First-principles data

Compound & Space group & System & Theory & Electron affinity [eV] \\
\hline
orthorhombic barium vanadium sulfide & C222_1, orthorhombic & (110) face, d_slab = 5.7 Å & DFT-r2SCAN & 3.10 \\
LaAuO & R-3m & (11-20) surface, 8.1 Å film & DFT-r2SCAN & 2.64 \\
rock-salt strontium sulphide & - & (110) face, d_slab = 10.6 Å & HISS & 1.66 \\
Cs2PbCl2Br2 & I4/mmm & (100) surface, 5.6 Å film & HISS & 1.69 \\